Calculated properties

- otherwise clean Si(001)-(2×1) surface, reaction CH3* + H* → CH4(g) (recombinative desorption) at facing atoms of two dimer rows (Ge-CH3 and Ge-H), surface cell area 2.36 nm²: r2SCAN+rVV10 (remark: a bare dimer is flat rather than buckled in some state) R(C-H) in the transition-state geometry, new bond 1.44 angstrom, d(Ge–C) at the TS (bond cleaved) 2.46 angstrom, d(Ge–H) at the TS (bond cleaved) 1.81 angstrom, lower bound on the imaginary frequency of the transition state 1173 cm-1
- (2×1) phase of H-capped Si(001), reaction CH3(g) + H* → CH4(g) (abstraction by a radical) at a surface Si atom, 2.36 nm² surface cell: r2SCAN+rVV10 saddle-point distance R(C···H) of the bond formed in the reaction 1.85 angstrom, TS bond length of the scissile Si-H bond 1.55 angstrom, lower bound on the imaginary frequency of the transition state 303 cm-1